Relaxed structures from a DFT study of C on Si's site next to S on Si's site in Si (Fd-3m)

They can include metastable forms and reference structures, such as a clean host or a free molecule. Learned potentials proposed many of the starting structures, and made any amorphous part.

A periodic cell (CSSi254, charge +1, net moment 1 μB), relaxed in HSE06:
256
Lattice="-10.8781 10.8781 10.8781 10.8781 -10.8781 10.8781 10.8781 10.8781 -10.8781" pbc="T T T"
Si 10.88 10.873 -10.874
Si 9.516 9.515 -9.516
Si 8.159 10.875 -8.153
Si 6.806 9.517 -6.788
Si 12.229 9.514 -6.801
Si 10.869 5.437 -5.436
Si 8.168 8.155 -5.424
Si 13.592 8.158 -5.443
Si 5.454 10.881 -5.424
Si 6.798 6.792 -4.082
Si 12.236 6.802 -4.076
Si 4.083 9.521 -4.077
Si 9.536 9.519 -4.056
Si 6.821 12.238 -4.056
Si 10.869 2.723 -2.721
Si 8.16 5.44 -2.719
Si 13.591 5.424 -2.735
Si 5.442 8.157 -2.721
Si 10.904 8.162 -2.685
Si 2.722 10.883 -2.721
Si 8.196 10.881 -2.679
Si 5.442 13.612 -2.729
Si 4.08 1.359 -1.36
Si 20.395 1.352 -1.352
Si 1.367 4.08 -1.352
Si 6.799 4.077 -1.367
Si 12.236 4.083 -1.357
Si 17.691 4.054 -1.374
Si 4.082 6.798 -1.361
Si 9.519 6.804 -1.354
Si 1.365 9.524 -1.358
Si 6.801 9.52 -1.359
Si 4.081 12.249 -1.367
Si 5.443 0.004 0.001
Si 2.725 2.718 0.004
Si 8.168 2.734 -0.003
Si 13.592 2.716 -0.001
Si 19.039 2.708 0.007
Si 0.011 5.436 0.007
Si 5.442 5.437 -0.002
Si 16.332 5.399 -0.015
Si 10.904 5.474 0.003
Si 2.721 8.158 0
Si 8.157 8.162 0.003
Si 0.004 10.884 -0.001
Si 5.438 10.882 -0.004
Si 2.717 13.613 -0.015
Si 2.715 19.033 0.001
Si 4.079 -1.36 1.358
Si 9.516 -1.357 1.356
Si 14.958 -1.361 1.359
Si 1.363 1.356 1.361
Si 6.806 1.371 1.358
Si 12.228 1.357 1.355
Si 17.675 1.355 1.365
Si -1.35 4.07 1.358
Si 4.083 4.081 1.362
Si 9.536 4.102 1.36
Si 14.958 4.07 1.359
Si 1.365 6.8 1.365
Si 6.801 6.8 1.361
Si 12.274 6.845 1.386
Si -1.35 9.517 1.359
Si 4.081 9.518 1.359
Si 9.514 9.522 1.363
Si 1.362 12.247 1.355
Si 6.798 12.237 1.359
Si 4.077 14.959 1.356
Si 1.348 17.67 1.358
Si 10.88 -2.715 2.714
Si 16.321 -2.719 2.724
Si 2.721 -0.002 2.722
Si 8.159 0.005 2.716
Si 13.599 0.002 2.717
Si 0.005 2.714 2.725
Si 5.454 2.735 2.722
Si 10.878 2.724 2.718
Si 16.318 2.716 2.725
Si -2.705 5.424 2.726
Si 2.722 5.438 2.725
Si 13.601 5.435 2.716
Si 8.196 5.48 2.723
Si 0.004 8.158 2.725
Si 5.438 8.155 2.723
Si 10.961 8.281 2.728
Si -2.716 10.875 2.716
Si 2.717 10.876 2.717
Si 8.157 10.884 2.726
Si -0.005 13.597 2.718
Si 5.434 13.596 2.714
Si 2.714 16.316 2.716
Si -0.015 19.022 2.722
Si 9.517 -4.072 4.072
Si 14.958 -4.079 4.079
Si 6.797 -1.355 4.074
Si 12.241 -1.359 4.076
Si -1.362 1.361 4.084
Si 4.083 1.369 4.077
Si 9.516 1.364 4.08
Si 14.962 1.357 4.088
Si -4.083 4.083 4.081
Si 1.359 4.081 4.084
Si 6.821 4.103 4.079
Si 12.237 4.082 4.08
Si -1.364 6.802 4.081
Si 4.081 6.792 4.09
Si 9.58 6.862 4.069
Si 1.362 9.514 4.088
Si 6.799 9.517 4.079
Si -1.363 12.239 4.08
Si 4.078 12.235 4.076
Si 9.493 12.257 4.098
Si 1.355 14.959 4.08
Si 6.791 14.959 4.072
Si -1.384 17.654 4.08
Si 4.074 17.679 4.074
Si 8.161 -2.713 5.428
Si 13.603 -2.715 5.437
Si 0 -0.001 5.444
Si 5.439 0.006 5.435
Si 10.883 0.006 5.433
Si -2.718 2.723 5.448
Si 2.721 2.719 5.444
Si 8.16 2.729 5.442
Si 13.599 2.724 5.439
Si -0.003 5.437 5.448
Si 10.886 5.459 5.431
Si -2.755 8.162 5.413
Si 8.168 8.164 5.435
Si -0.005 10.877 5.439
Si 5.434 10.873 5.437
Si -2.74 13.59 5.431
Si 2.714 13.592 5.433
Si 5.432 16.314 5.428
Si 10.866 -5.417 5.451
Si 5.442 5.43 5.454
Si 2.717 8.143 5.454
Si 8.136 13.609 5.451
Si 12.248 6.862 6.737
Si -4.143 12.228 6.737
Si 9.517 -6.798 6.8
Si 6.813 -4.093 6.773
Si 12.245 -4.072 6.8
Si 4.08 -1.361 6.789
Si 9.528 -1.362 6.789
Si 1.359 1.36 6.802
Si 6.795 1.361 6.802
Si 12.237 1.364 6.8
Si -1.355 4.074 6.812
Si 4.079 4.061 6.822
Si 9.523 4.092 6.794
Si 14.957 4.102 6.781
Si -4.085 6.804 6.797
Si 1.359 6.776 6.822
Si 6.805 6.799 6.796
Si -6.802 9.522 6.803
Si -1.383 9.519 6.78
Si 4.077 9.515 6.801
Si 9.522 9.521 6.795
Si 1.355 12.239 6.8
Si 6.791 12.231 6.8
Si 4.081 14.948 6.789
Si -1.373 14.952 6.794
Si 5.454 -2.735 8.119
Si 8.174 0.006 8.143
Si 13.594 5.48 8.121
Si -0.015 8.155 8.149
Si 10.882 8.164 8.149
Si -2.761 10.881 8.121
Si -5.445 13.593 8.149
Si 10.866 -8.147 8.181
Si 8.161 -5.442 8.156
Si 13.596 -5.441 8.157
Si 10.889 -2.713 8.156
Si 2.723 -0.004 8.155
Si 0.008 2.711 8.179
Si 5.436 2.694 8.193
Si 10.875 2.729 8.157
Si -2.721 5.44 8.157
Si 2.716 5.402 8.199
Si 8.157 5.437 8.159
Si -5.442 8.161 8.16
Si 5.44 8.156 8.157
Si 2.714 10.875 8.157
Si 8.16 10.879 8.157
Si 5.432 13.586 8.156
Si 4.13 -4.123 9.475
Si 9.543 -4.093 9.504
Si 6.842 -1.411 9.475
Si 9.515 1.361 9.521
Si -4.073 4.077 9.518
Si 6.793 4.078 9.524
Si 12.237 4.103 9.496
Si -6.8 6.8 9.516
Si -1.358 6.792 9.519
Si 4.078 6.796 9.52
Si 9.52 6.799 9.512
Si -9.518 9.517 9.518
Si -4.081 9.52 9.515
Si 1.348 9.517 9.511
Si 6.8 9.515 9.517
Si -1.384 12.238 9.496
Si 4.074 12.233 9.52
Si 1.396 -1.333 9.564
Si -1.298 1.35 9.581
Si 4.052 1.324 9.564
Si 1.369 4.017 9.581
Si 2.79 -2.769 10.828
Si 5.489 -0.069 10.828
Si 8.198 -2.734 10.863
Si -2.71 2.715 10.884
Si 8.123 2.694 10.881
Si -5.438 5.437 10.875
Si 0.004 5.429 10.884
Si 5.436 5.441 10.881
Si 10.863 5.43 10.875
Si -2.718 8.157 10.875
Si 2.715 8.159 10.874
Si 8.16 8.156 10.877
Si -0.015 10.881 10.863
Si 5.439 10.876 10.878
Si 0.082 0.008 11.001
Si 2.71 2.637 11.001
S 4.204 -1.485 12.113
Si 6.842 -4.123 12.187
Si -1.356 4.075 12.241
Si 4.076 4.083 12.241
Si 9.495 4.061 12.238
Si -4.079 6.798 12.235
Si 1.36 6.799 12.237
Si 6.797 6.796 12.239
Si 6.753 1.324 12.265
Si 1.467 1.252 12.525
Si 5.489 -2.77 13.528
Si 5.316 2.637 13.606
Si -0.012 2.731 13.637
Si -2.718 5.437 13.599
Si 2.713 5.441 13.604
Si 8.117 5.402 13.601
Si -5.439 8.158 13.595
C 2.356 0.363 13.961
Si 1.467 -1.072 14.85
Si 3.792 1.252 14.849
Si 4.052 -4.034 14.922
Si 6.753 -1.333 14.921
Si 6.735 4.017 14.947
Si 1.341 4.104 14.976
Si 2.711 -2.597 16.234
Si 5.316 0.009 16.234
Si 5.436 -5.404 16.291
Si -0.012 0.039 16.329
Si 2.68 2.731 16.328
Si 5.433 5.429 16.313
Si 1.341 1.379 17.701
Si 4.076 4.075 17.673
Si 2.713 0.006 19.038

A periodic cell (CSSi254), relaxed in HSE06:
256
Lattice="-10.8781 10.8781 10.8781 10.8781 -10.8781 10.8781 10.8781 10.8781 -10.8781" pbc="T T T"
Si 8.16 10.874 -8.153
Si 6.806 9.515 -6.787
Si 12.228 9.514 -6.8
Si 10.868 5.436 -5.436
Si 8.169 8.156 -5.422
Si 13.592 8.157 -5.442
Si 5.454 10.88 -5.423
Si 6.798 6.791 -4.082
Si 12.235 6.801 -4.075
Si 4.083 9.519 -4.078
Si 9.537 9.519 -4.052
Si 6.822 12.238 -4.054
Si 10.868 2.722 -2.722
Si 2.72 5.445 -2.714
Si 8.161 5.441 -2.718
Si 13.592 5.421 -2.737
Si 5.444 8.158 -2.719
Si 10.908 8.163 -2.681
Si 2.723 10.883 -2.721
Si 8.199 10.885 -2.674
Si 5.441 13.614 -2.73
Si 20.397 1.353 -1.355
Si 1.366 4.079 -1.355
Si 6.798 4.076 -1.367
Si 12.235 4.083 -1.357
Si 17.692 4.052 -1.375
Si 4.082 6.803 -1.355
Si 9.52 6.805 -1.353
Si 1.365 9.523 -1.359
Si 6.805 9.519 -1.356
Si 4.082 12.249 -1.367
Si 5.441 0.005 -0.002
Si 16.313 -0.004 0.004
Si 2.726 2.716 0.001
Si 8.169 2.737 -0.002
Si 13.592 2.716 -0.001
Si 19.042 2.706 0.006
Si 0.012 5.434 0.006
Si 5.444 5.439 -0.001
Si 16.334 5.397 -0.017
Si 10.908 5.478 0.004
Si 2.723 8.162 0.004
Si 8.164 8.167 0.009
Si 0.003 10.883 -0.002
Si 5.441 10.883 -0.002
Si 2.716 13.613 -0.016
Si 2.713 19.034 -0.002
Si 0.003 21.749 0.001
Si 4.076 -1.357 1.356
Si 14.954 -1.364 1.363
Si 1.362 1.356 1.359
Si 6.806 1.371 1.357
Si 12.228 1.358 1.355
Si 17.675 1.354 1.365
Si -1.349 4.068 1.358
Si 4.083 4.08 1.36
Si 9.537 4.106 1.361
Si 14.958 4.071 1.359
Si 1.365 6.8 1.365
Si 6.805 6.802 1.361
Si 12.274 6.852 1.386
Si -1.352 9.517 1.359
Si 4.082 9.521 1.362
Si 9.531 9.522 1.364
Si 1.361 12.247 1.355
Si 6.805 12.235 1.361
Si 4.078 14.959 1.356
Si 1.348 17.67 1.357
Si -1.362 20.392 1.361
Si 5.434 -2.716 2.716
Si 16.319 -2.722 2.725
Si 2.72 -0.001 2.721
Si 8.16 0.005 2.716
Si 13.598 0.002 2.719
Si 0.006 2.712 2.725
Si 5.454 2.735 2.722
Si 10.879 2.727 2.718
Si 16.318 2.716 2.725
Si -2.703 5.421 2.725
Si 2.723 5.437 2.725
Si 13.603 5.44 2.714
Si 8.199 5.484 2.727
Si 0.003 8.157 2.725
Si 5.441 8.156 2.725
Si 10.981 8.293 2.742
Si 2.717 10.877 2.719
Si 8.169 10.885 2.727
Si -0.008 13.596 2.718
Si 5.438 13.594 2.713
Si 2.714 16.315 2.716
Si -0.016 19.021 2.722
Si 9.518 -4.075 4.073
Si 6.797 -1.355 4.074
Si 12.241 -1.361 4.076
Si -1.361 1.359 4.085
Si 4.084 1.369 4.078
Si 9.517 1.365 4.079
Si 14.962 1.358 4.088
Si -4.082 4.083 4.082
Si 1.36 4.08 4.085
Si 6.822 4.104 4.079
Si 12.238 4.087 4.079
Si -1.364 6.801 4.082
Si 4.082 6.791 4.091
Si 9.586 6.871 4.066
Si 1.361 9.514 4.088
Si 6.805 9.519 4.077
Si -1.369 12.237 4.079
Si 4.08 12.235 4.076
Si 1.354 14.958 4.079
Si 6.793 14.957 4.073
Si -1.385 17.653 4.079
Si 4.074 17.678 4.074
Si 10.872 -5.425 5.444
Si 8.163 -2.714 5.426
Si 13.604 -2.719 5.436
Si 0.001 -0.002 5.447
Si 5.44 0.005 5.436
Si 10.885 0.005 5.432
Si -2.717 2.722 5.449
Si 2.721 2.718 5.447
Si 8.161 2.729 5.442
Si 13.599 2.727 5.438
Si -0.003 5.436 5.449
Si 10.886 5.465 5.431
Si -2.759 8.163 5.409
Si 8.171 8.166 5.438
Si -0.008 10.876 5.438
Si 5.438 10.871 5.436
Si -2.746 13.589 5.431
Si 2.714 13.591 5.432
Si 8.144 13.603 5.445
Si 5.433 16.312 5.426
Si 5.441 5.428 5.456
Si 2.716 8.143 5.455
Si 12.251 6.871 6.731
Si -4.152 12.224 6.731
Si 14.946 -6.796 6.802
Si 6.814 -4.095 6.772
Si 12.244 -4.075 6.798
Si 4.08 -1.361 6.791
Si 9.529 -1.362 6.788
Si 1.36 1.359 6.807
Si 6.796 1.362 6.803
Si 12.238 1.365 6.799
Si -1.354 4.073 6.814
Si 4.078 4.06 6.826
Si 9.524 4.094 6.792
Si 14.956 4.106 6.78
Si -4.087 6.805 6.797
Si 1.359 6.775 6.824
Si 6.806 6.799 6.796
Si -1.387 9.519 6.78
Si 4.078 9.514 6.8
Si 9.515 9.53 6.802
Si 1.353 12.237 6.799
Si 6.793 12.231 6.799
Si 4.08 14.946 6.788
Si -1.375 14.951 6.793
Si 5.456 -2.737 8.117
Si 8.176 0.005 8.141
Si 13.59 5.484 8.118
Si -0.018 8.156 8.148
Si 10.878 8.166 8.146
Si -2.766 10.885 8.118
Si -5.447 13.597 8.146
Si 10.872 -8.153 8.173
Si 8.163 -5.445 8.153
Si 10.891 -2.714 8.153
Si 2.725 -0.006 8.16
Si 0.008 2.711 8.184
Si 5.434 2.69 8.197
Si 10.875 2.729 8.156
Si -2.722 5.441 8.156
Si 2.712 5.399 8.204
Si 8.156 5.436 8.16
Si -5.448 8.167 8.153
Si 5.439 8.153 8.159
Si 2.714 10.874 8.157
Si 8.152 10.877 8.164
Si 5.433 13.584 8.154
Si 4.13 -4.127 9.472
Si 9.545 -4.095 9.503
Si 6.845 -1.412 9.472
Si 9.514 1.362 9.521
Si -4.072 4.076 9.519
Si 6.792 4.077 9.525
Si 12.238 4.104 9.495
Si -6.8 6.802 9.512
Si -1.357 6.791 9.519
Si 4.078 6.792 9.522
Si 9.521 6.799 9.511
Si -4.083 9.519 9.512
Si 1.348 9.515 9.511
Si 6.794 9.515 9.523
Si -6.8 12.235 9.512
Si -1.386 12.238 9.495
Si 4.074 12.232 9.52
Si 1.396 -1.334 9.571
Si -1.292 1.346 9.591
Si 4.052 1.323 9.571
Si 1.373 4.011 9.591
Si 2.797 -2.774 10.824
Si 5.493 -0.077 10.824
Si 8.199 -2.737 10.861
Si -2.708 2.718 10.886
Si 8.119 2.69 10.883
Si -5.439 5.439 10.873
Si 0 5.426 10.886
Si 5.43 5.433 10.887
Si 10.86 5.428 10.876
Si -2.72 8.158 10.873
Si 2.713 8.156 10.876
Si 8.158 8.153 10.878
Si -0.016 10.881 10.862
Si 0.103 0.022 11.012
Si 2.696 2.616 11.012
S 4.223 -1.504 12.094
Si 6.845 -4.126 12.186
Si -1.363 4.082 12.25
Si 4.075 4.066 12.242
Si 9.491 4.06 12.239
Si -4.084 6.803 12.235
Si 1.362 6.792 12.239
Si 6.795 6.792 12.239
Si -1.362 9.519 12.234
Si 6.746 1.323 12.264
Si 1.487 1.231 12.573
Si 5.493 -2.774 13.521
Si 8.157 -0.006 13.592
Si 5.304 2.616 13.621
Si -0.006 2.724 13.611
Si -2.726 5.445 13.596
Si 2.712 5.428 13.605
Si 8.113 5.399 13.605
Si 0.003 8.159 13.591
C 2.364 0.355 13.953
Si 1.487 -1.025 14.83
Si 3.744 1.231 14.83
Si 4.053 -4.027 14.921
Si 6.746 -1.334 14.921
Si 6.726 4.011 14.944
Si -1.367 1.378 14.976
Si 1.341 4.086 14.976
Si 4.078 6.792 14.955
Si 2.696 -2.586 16.214
Si 5.305 0.022 16.214
Si 5.434 -5.401 16.288
Si -0.006 0.013 16.323
Si 2.706 2.725 16.323
Si 5.431 5.426 16.317
Si 4.075 -1.356 17.664
Si 1.341 1.378 17.684
Si -1.359 4.078 17.676
Si 2.712 0.007 19.026
Si 1.362 -1.359 20.39

A periodic cell (CSSi254, charge +1, net moment 1 μB), relaxed in DD-r2SCAN (8.5% exact exchange):
256
Lattice="-10.8755 10.8755 10.8755 10.8755 -10.8755 10.8755 10.8755 10.8755 -10.8755" pbc="T T T"
Si 10.877 10.87 -10.871
Si 9.514 9.513 -9.513
Si 8.157 10.873 -8.151
Si 6.804 9.515 -6.786
Si 12.226 9.512 -6.799
Si 10.866 5.436 -5.434
Si 8.165 8.154 -5.423
Si 13.589 8.156 -5.441
Si 5.452 10.878 -5.423
Si 6.797 6.791 -4.08
Si 12.233 6.8 -4.075
Si 4.082 9.519 -4.076
Si 9.534 9.517 -4.056
Si 6.819 12.235 -4.055
Si 10.866 2.722 -2.72
Si 8.158 5.439 -2.718
Si 13.588 5.423 -2.733
Si 5.44 8.155 -2.72
Si 10.901 8.159 -2.685
Si 2.722 10.881 -2.72
Si 8.193 10.879 -2.678
Si 5.441 13.609 -2.728
Si 4.079 1.359 -1.359
Si 20.39 1.353 -1.351
Si 1.366 4.08 -1.351
Si 6.797 4.076 -1.366
Si 12.233 4.082 -1.356
Si 17.686 4.054 -1.373
Si 4.081 6.796 -1.36
Si 9.517 6.803 -1.354
Si 1.364 9.521 -1.357
Si 6.8 9.517 -1.358
Si 4.08 12.246 -1.366
Si 5.441 0.004 0.001
Si 16.313 -0.002 0
Si 2.724 2.717 0.005
Si 8.165 2.734 -0.003
Si 13.589 2.715 0
Si 19.035 2.708 0.007
Si 0.011 5.435 0.007
Si 5.44 5.436 -0.001
Si 16.328 5.399 -0.014
Si 10.901 5.472 0.003
Si 2.721 8.156 0
Si 8.155 8.16 0.003
Si 0.004 10.881 0
Si 5.437 10.88 -0.003
Si 2.716 13.609 -0.014
Si 2.715 19.029 0.001
Si 4.079 -1.36 1.358
Si 9.514 -1.357 1.356
Si 14.954 -1.361 1.359
Si 1.362 1.356 1.361
Si 6.804 1.371 1.358
Si 12.226 1.357 1.356
Si 17.671 1.355 1.365
Si -1.35 4.069 1.358
Si 4.082 4.08 1.362
Si 9.534 4.101 1.36
Si 14.955 4.069 1.359
Si 1.364 6.799 1.365
Si 6.8 6.799 1.361
Si 12.27 6.842 1.386
Si -1.35 9.515 1.359
Si 4.08 9.516 1.359
Si 9.512 9.52 1.363
Si 1.361 12.244 1.356
Si 6.797 12.235 1.359
Si 4.076 14.956 1.356
Si 1.348 17.666 1.358
Si 5.438 -2.719 2.717
Si 10.877 -2.714 2.714
Si 16.317 -2.718 2.723
Si 2.721 -0.002 2.721
Si 8.157 0.005 2.716
Si 13.596 0.002 2.717
Si 0.005 2.714 2.725
Si 5.452 2.734 2.722
Si 10.876 2.724 2.718
Si 16.314 2.715 2.725
Si -2.704 5.423 2.726
Si 2.722 5.437 2.724
Si 13.598 5.434 2.716
Si 8.193 5.478 2.722
Si 0.004 8.156 2.725
Si 5.437 8.153 2.723
Si 10.957 8.278 2.727
Si -2.715 10.872 2.716
Si 2.717 10.874 2.717
Si 8.155 10.882 2.725
Si -0.005 13.594 2.718
Si 5.433 13.593 2.714
Si 2.713 16.312 2.716
Si -0.015 19.017 2.722
Si 9.515 -4.071 4.072
Si 14.955 -4.078 4.078
Si 6.795 -1.354 4.074
Si 12.238 -1.358 4.076
Si -1.361 1.36 4.083
Si 4.082 1.368 4.077
Si 9.514 1.364 4.08
Si 14.958 1.357 4.088
Si -4.082 4.082 4.08
Si 1.358 4.08 4.083
Si 6.819 4.102 4.079
Si 12.234 4.082 4.079
Si -1.363 6.8 4.08
Si 4.08 6.79 4.09
Si 9.577 6.86 4.069
Si 1.361 9.512 4.088
Si 6.797 9.515 4.078
Si -1.363 12.236 4.079
Si 4.077 12.232 4.076
Si 9.492 12.254 4.097
Si 1.355 14.956 4.08
Si 6.789 14.955 4.072
Si -1.383 17.651 4.079
Si 4.073 17.675 4.074
Si 10.864 -5.416 5.449
Si 8.159 -2.712 5.427
Si 13.6 -2.714 5.436
Si 0 -0.001 5.443
Si 5.438 0.006 5.434
Si 10.881 0.006 5.433
Si -2.717 2.722 5.447
Si 2.72 2.719 5.443
Si 8.158 2.728 5.441
Si 13.596 2.724 5.438
Si -0.003 5.436 5.447
Si 10.883 5.458 5.43
Si -2.753 8.16 5.413
Si 8.166 8.162 5.434
Si -0.005 10.874 5.438
Si 5.433 10.87 5.436
Si -2.739 13.587 5.43
Si 2.713 13.589 5.433
Si 8.135 13.606 5.449
Si 5.431 16.311 5.427
Si 5.441 5.429 5.453
Si 2.716 8.142 5.453
Si 12.245 6.86 6.736
Si -4.141 12.225 6.736
Si 9.515 -6.796 6.798
Si 6.811 -4.092 6.773
Si 12.242 -4.071 6.799
Si 4.079 -1.36 6.788
Si 9.525 -1.361 6.788
Si 1.359 1.36 6.801
Si 6.794 1.361 6.801
Si 12.234 1.364 6.799
Si -1.355 4.074 6.81
Si 4.078 4.061 6.82
Si 9.521 4.091 6.793
Si 14.953 4.101 6.78
Si -4.084 6.803 6.796
Si 1.359 6.775 6.821
Si 6.804 6.798 6.795
Si -6.801 9.52 6.801
Si -1.382 9.517 6.78
Si 4.076 9.513 6.8
Si 9.52 9.519 6.793
Si 1.355 12.236 6.799
Si 6.789 12.228 6.799
Si -1.373 14.949 6.793
Si 4.08 14.945 6.788
Si 5.452 -2.733 8.119
Si 8.171 0.007 8.142
Si 13.591 5.478 8.12
Si -0.015 8.154 8.148
Si 10.88 8.162 8.147
Si -2.759 10.879 8.12
Si -5.444 13.59 8.147
Si 10.864 -8.145 8.179
Si 8.159 -5.44 8.154
Si 13.593 -5.439 8.155
Si 10.886 -2.712 8.154
Si 2.722 -0.003 8.153
Si 0.008 2.711 8.177
Si 5.435 2.694 8.191
Si 10.872 2.728 8.155
Si -2.72 5.439 8.155
Si 2.716 5.401 8.197
Si 8.156 5.436 8.158
Si -5.441 8.16 8.158
Si 5.439 8.154 8.155
Si 2.713 10.873 8.156
Si 8.158 10.877 8.155
Si 5.431 13.584 8.154
Si 4.127 -4.12 9.474
Si 9.54 -4.092 9.503
Si 6.839 -1.409 9.474
Si 9.513 1.361 9.52
Si -4.072 4.076 9.517
Si 6.791 4.077 9.522
Si 12.234 4.102 9.494
Si -6.799 6.799 9.514
Si -1.357 6.791 9.517
Si 4.077 6.794 9.518
Si 9.518 6.798 9.51
Si -9.516 9.515 9.516
Si -4.08 9.517 9.514
Si 1.348 9.515 9.51
Si 6.798 9.513 9.515
Si -1.383 12.235 9.494
Si 4.073 12.23 9.518
Si 1.394 -1.333 9.562
Si -1.298 1.35 9.579
Si 4.052 1.324 9.562
Si 1.369 4.017 9.579
Si 2.785 -2.769 10.826
Si 5.488 -0.066 10.826
Si 8.195 -2.733 10.862
Si -2.709 2.715 10.881
Si 8.122 2.694 10.879
Si -5.437 5.436 10.873
Si 0.004 5.428 10.882
Si 5.434 5.439 10.879
Si 10.861 5.429 10.873
Si -2.717 8.155 10.873
Si 2.715 8.158 10.872
Si 8.158 8.154 10.875
Si -0.015 10.878 10.861
Si 0.082 0.008 10.997
Si 2.711 2.637 10.997
S 4.2 -1.481 12.114
Si 6.839 -4.12 12.186
Si -1.355 4.074 12.238
Si 4.075 4.082 12.239
Si 9.493 4.061 12.236
Si -4.077 6.796 12.232
Si 1.36 6.797 12.234
Si 6.796 6.794 12.236
Si 6.752 1.324 12.261
Si 1.468 1.251 12.52
Si 5.488 -2.769 13.528
Si 5.316 2.637 13.603
Si -0.011 2.73 13.633
Si -2.717 5.436 13.596
Si 2.713 5.44 13.601
Si 8.116 5.401 13.598
C 2.357 0.362 13.957
Si 1.468 -1.074 14.846
Si 3.793 1.251 14.846
Si 4.052 -4.033 14.919
Si 6.752 -1.333 14.919
Si 6.735 4.017 14.944
Si 1.341 4.102 14.973
Si 2.711 -2.598 16.232
Si 5.316 0.008 16.232
Si 5.435 -5.404 16.288
Si -0.011 0.038 16.324
Si 2.681 2.73 16.324
Si 5.432 5.428 16.309
Si 1.341 1.378 17.697
Si 4.075 4.074 17.669
Si 2.713 0.006 19.034
